First-principles data

compound; space group; system; theory; result; observed
HfNbO4; P-4m2; -3% uniaxial strain along [100]; PBEsol; "unit-cell parameter c 5.059 Å; volumetric mass density 8.899 g/cm³; average nearest-neighbor distance 2.037 Å; minimum first-shell coordination distance d_min of O 2.011 Å; longest center-to-vertex distance in the O coordination polyhedron 2.596 Å; mean ε_trans 1.016 %"; -
Ru2Ir2Cu3Al7; P4mm; -1.2% biaxial strain in the (100) plane; PBE; "unit-cell parameter c 20.50 Å; volumetric mass density 8.594 g/cm³; average nearest-neighbor distance 2.561 Å; minimum first-shell coordination distance d_min of Ir 2.557 Å; longest center-to-vertex distance in the Ir coordination polyhedron 3.052 Å; ε_⊥ (normal to the (100) plane) 1.099 %"; -
perovskite SrTaNO2; -; ε_biax = +3% in the (100) plane; PBEsol; "unit-cell parameter c 8.447 Å; volumetric mass density 7.820 g/cm³; average nearest-neighbor distance 2.163 Å; minimum first-shell coordination distance d_min of O 2.019 Å; longest center-to-vertex distance in the O coordination polyhedron 2.037 Å; ε_⊥ (normal to the (100) plane) -1.893 %"; unstrained SrTaNO2 (tetragonal perovskite, I4/mcm): a = 5.702, c = 8.054 Å
TiMoCN; P3m1, No. 156; ε_biax = -3.6% in the (10-10) plane; PBEsol; "unit-cell parameter c 10.58 Å; volumetric mass density 7.398 g/cm³; average nearest-neighbor distance 2.100 Å; minimum first-shell coordination distance d_min of N 2.112 Å; longest center-to-vertex distance in the N coordination polyhedron 2.182 Å; ε_⊥ (normal to the (10-10) plane) 2.319 %"; -